Simulation summary

Calculations on Sr5Se4S [I4/mmm] with hybrid DFT (HSE06) yield an electronic permittivity of 4.57, a refractive index of 2.14, a birefringence of 0.002, a reflectance below the gap of 0.132 and an electronic polarisability of 38.6 Å³ per formula unit.
With hybrid DFT (HSE06), we obtain for BaMn2Si2O7 [C2/c, #15] an electronic permittivity of 2.95, a refractive index of 1.72, a birefringence of 0.029, a reflectance below the gap of 0.070 and an electronic polarisability of 15.6 Å³ per formula unit.
With hybrid DFT (HSE06), we obtain for KSrVO4 [Pnma, #62] an electronic permittivity of 3.07, a refractive index of 1.75, a birefringence of 0.016, a reflectance below the gap of 0.075 and an electronic polarisability of 10.5 Å³ per formula unit.
Calculations on Sr3CaMn2O8 [P4mm, #99] with hybrid DFT (HSE06) yield an electronic permittivity of 4.97, a refractive index of 2.23, a birefringence of 0.064, a reflectance below the gap of 0.145 and an electronic polarisability of 23.8 Å³ per formula unit.
Calculations on perovskite EuFeO3 with PBEsol+U yield an electronic permittivity of 6.61, an ionic permittivity of 22.6, a refractive index of 2.57, a birefringence of 0.060, a reflectance below the gap of 0.193 and an electronic polarisability of 8.95 Å³ per formula unit.
Calculations on AlAsS4 [I222, #23] with hybrid DFT (HSE06) yield an electronic permittivity of 4.11, a refractive index of 2.03, a birefringence of 0.351, a reflectance below the gap of 0.115 and an electronic polarisability of 18.7 Å³ per formula unit.
With r2SCAN+rVV10 and HSE06, we obtain for Cr(N2H5)2(SO4)2 [P-1] an electronic permittivity of 2.58, an ionic permittivity of 3.67, a refractive index of 1.61, a birefringence of 0.033, a reflectance below the gap of 0.054 and an electronic polarisability of 17.5 Å³ per formula unit.
With r2SCAN and r2SCAN+rVV10, we obtain for Tl3VS4 [I-43m] an electronic permittivity of 7.44, an ionic permittivity of 11.9, a refractive index of 2.73, a birefringence of 0.000, a reflectance below the gap of 0.215 and an electronic polarisability of 34.4 Å³ per formula unit.
Calculations on Ba2LuBiO6 [R-3] with DFT (r2SCAN) yield an electronic permittivity of 4.60, an ionic permittivity of 19.2, a refractive index of 2.14, a birefringence of 0.012, a reflectance below the gap of 0.132 and an electronic polarisability of 20.2 Å³ per formula unit.
With hybrid DFT (HSE06), we obtain for MgNi2O3 [Immm] an electronic permittivity of 4.29, a refractive index of 2.07, a birefringence of 0.058, a reflectance below the gap of 0.122 and an electronic polarisability of 6.88 Å³ per formula unit.
With hybrid DFT (HSE06), we obtain for NASICON-type AgTi2(PO4)3 an electronic permittivity of 3.42, a refractive index of 1.85, a birefringence of 0.049, a reflectance below the gap of 0.089 and an electronic polarisability of 24.7 Å³ per formula unit.
With DFT (r2SCAN), we obtain for InCrO4F [C2/m, #12] (remark: has imaginary modes) an electronic permittivity of 3.18, a refractive index of 1.78, a birefringence of 0.117, a reflectance below the gap of 0.079, an electronic polarisability of 11.0 Å³ per formula unit and a highest polar longitudinal frequency of 1044 cm-1.